When a neutral magnesium vacancy (V_Mg) (site 1 of 3) in Mg2ZrPt3 (space group P-3m1, No. 164) (periodic cell with 36 atoms) is calculated with r2SCAN meta-GGA, the DOS within ~0.4 eV of EF is 0.476 states/eV per atom.
When a neutral O interstitial in FeCo3 (space group I4/mmm) (32-atom cell) is calculated with DFT (PBEsol), the DOS within ~0.4 eV of EF is 1.186 states/eV per atom, the near-EF spin polarization is -26.91 % and the max. atomic spin moment ms is 2.608 Bohr magnetons.
We ran HSEsol on a neutral Fe vacancy in Mg2Fe3P (space group R-3m) (24-atom cell) (remark: not the ground state; doubtful: the cells may be in different spin or electronic states, so their differences needn't come from the stated change) and found that its DOS within ~0.4 eV of EF is 0.345 states/eV per atom, its near-EF spin polarization is -21.25 % and its total spin magnetic moment of the cell is 27.73 Bohr magnetons.
When a neutral Ti vacancy (site 2 of 3) in Ti3Mo4RuN8 (space group Cm) (32-atom cell) is calculated with AM05, the DOS within ~0.4 eV of EF is 0.354 states/eV per atom.
We ran DFT (PBEsol) on a neutral Pt vacancy (site 4 of 5) in VPt14Ni (space group P4/mmm) (32-atom cell) and found that its DOS within ~0.4 eV of EF is 1.247 states/eV per atom, its near-EF spin polarization is -5.05 %, its total spin magnetic moment of the cell is 1.907 Bohr magnetons and its max. atomic spin moment ms is 0.524 Bohr magnetons.
When the (11-20) surface of NiAs-type CoSb (space group P63/mmc) (3.8 Å film) is calculated with DFT-LDA, the DOS within ~0.4 eV of EF is 1.314 states/eV per atom, the near-EF spin polarization is -28.56 % and the max. atomic spin moment ms is 0.336 Bohr magnetons.
We ran DFT-LDA on Ta7W5 (space group Cmmm, No. 65) and found that its DOS within ~0.4 eV of EF is 0.817 states/eV per atom.
We ran r2SCAN+SOC on a neutral Pd vacancy (site 3 of 3) in Sr4PtPd5P6 (space group Immm) (32-atom cell) and found that its DOS within ~0.4 eV of EF is 0.339 states/eV per atom.
We ran DFT (PBEsol) on gold incorporated on the palladium sublattice (Au_Pd) (site 1 of 3) in Ca6Pd5 (space group C2/m, No. 12) (1/15 substitution) and found that its DOS within ~0.4 eV of EF is 0.391 states/eV per atom.
We ran OFR2 on a neutral copper vacancy (V_Cu) in Ti4Cu3O12 (space group Im-3, No. 204) (periodic cell with 38 atoms) and found that its DOS within ~0.4 eV of EF is 0.471 states/eV per atom.
We ran DFT (PBEsol) on Hf substituting for Nb (site 3 of 3) in Nb5V (space group C2/m) (1 in 20) and found that its DOS within ~0.4 eV of EF is 1.433 states/eV per atom.
We ran r2SCAN meta-GGA on a neutral iridium vacancy (V_Ir) (next to 10 Ir and 2 Pt) in Ir7Pt (space group Fm-3m, No. 225) (periodic cell with 32 atoms) and found that its DOS within ~0.4 eV of EF is 1.025 states/eV per atom.
We ran HSE06 hybrid DFT on a neutral zinc vacancy (V_Zn) in CaAg8Zn4 (space group C2/m, No. 12) (periodic cell with 26 atoms) and found that its DOS within ~0.4 eV of EF is 0.281 states/eV per atom.
When cadmium incorporated on the gallium sublattice (Cd_Ga) in Zr6CuGa2 (space group P31m, No. 157) (1/12 substitution) is calculated with optPBE-vdW, the DOS within ~0.4 eV of EF is 1.160 states/eV per atom.
When SrAgCu2Sb2 (space group P-3m1) is calculated with HSEsol, the DOS within ~0.4 eV of EF is 0.317 states/eV per atom.
When Hf6C3N2O (space group P-1, No. 2) is calculated with SOGGA, the DOS within ~0.4 eV of EF is 0.229 states/eV per atom.
We ran r2SCAN+SOC on a neutral Zn vacancy (3-fold site) in Sr3Pt4Zn4 (space group Immm) (33-atom cell) and found that its DOS within ~0.4 eV of EF is 0.336 states/eV per atom.
When a neutral silicon vacancy (V_Si) (site 2 of 5) in Si5C7 (space group Pmm2, No. 25) (periodic cell with 48 atoms) is calculated with r2SCAN+D3(BJ), the DOS within ~0.4 eV of EF is 0.016 states/eV per atom.
We ran optPBE-vdW on ZrPd6Si4 (space group P-6m2, No. 187) and found that its DOS within ~0.4 eV of EF is 0.411 states/eV per atom.
When chromium incorporated on the vanadium sublattice (Cr_V) (8-fold site) in MgV4O10 (space group Amm2, No. 38) (25% Cr doping) is calculated with MS-B86bl, the DOS within ~0.4 eV of EF is 0.160 states/eV per atom, the near-EF spin polarization is 80.33 %, the total spin magnetic moment of the cell is 3 Bohr magnetons and the max. atomic spin moment ms is 1.186 Bohr magnetons.
When rhombohedral molybdenum diboride is calculated with DFT (PBEsol), the DOS within ~0.4 eV of EF is 0.293 states/eV per atom.
We ran TM on Hf3Ni2Ge4 (space group C2/m, No. 12) and found that its DOS within ~0.4 eV of EF is 0.440 states/eV per atom.
We ran DFT (PBEsol) on Fe2Te3Se (space group Pm) and found that its DOS within ~0.4 eV of EF is 0.303 states/eV per atom.
When Ca2RuIr3Si4 (space group P-4m2, No. 115) is calculated with vdW-DF-C09, the DOS within ~0.4 eV of EF is 0.457 states/eV per atom.
When yttrium incorporated on the uranium sublattice (Y_U) in cubic Laves phase UIr2 (1/8 substitution) is calculated with DFT (PBEsol), the DOS within ~0.4 eV of EF is 1.656 states/eV per atom, the near-EF spin polarization is 29.89 % and the max. atomic spin moment ms is 1.169 Bohr magnetons.
When neutral gold on the indium site (Au_In) (13-fold site) in Ni6AuAg3In2 (space group P3m1, No. 156) (periodic cell with 36 atoms) is calculated with DFT (PBEsol), the DOS within ~0.4 eV of EF is 1.083 states/eV per atom.
We ran r2SCAN+rVV10 on a neutral nickel vacancy (V_Ni) (next to 8 Co, 2 Cu and 2 Ni) in Co6Ni3Cu (space group Amm2, No. 38) (periodic cell with 30 atoms) and found that its DOS within ~0.4 eV of EF is 0.772 states/eV per atom, its near-EF spin polarization is -64.52 %, its total spin magnetic moment of the cell is 39.48 Bohr magnetons and its max. atomic spin moment ms is 2.035 Bohr magnetons.
We ran r2SCAN+D3(BJ) on a neutral nitrogen vacancy (V_N) in In3NAsSb (space group Cm, No. 8) (periodic cell with 36 atoms) and found that its DOS within ~0.4 eV of EF is 0.163 states/eV per atom.
We ran SCAN+rVV10 on RuCo3Ni3Zn (space group Fmm2, No. 42) and found that its DOS within ~0.4 eV of EF is 0.835 states/eV per atom, its near-EF spin polarization is -16.83 % and its max. atomic spin moment ms is 1.912 Bohr magnetons.
When platinum incorporated on the iridium sublattice (Pt_Ir) in IrAl6Si2 (space group P31m, No. 157) (1/6 substitution) is calculated with v2-sregTM (remark: doubtful), the DOS within ~0.4 eV of EF is 0.263 states/eV per atom.
We ran DFT-LDA on a neutral germanium vacancy (V_Ge) (site 8 of 8) in ordered Sn0.4375Si0.0625Ge0.5 (space group Cm, No. 8) (periodic cell with 48 atoms) (remark: doubtful: a label or description may not fit the structure that was computed) and found that its DOS within ~0.4 eV of EF is 0.169 states/eV per atom.
When nitrogen incorporated on the oxygen sublattice (N_O) (site 8 of 8) in HfNbTi2O8 (space group Pmm2, No. 25) (1/16 substitution) is calculated with HISS, the DOS within ~0.4 eV of EF is 0.091 states/eV per atom.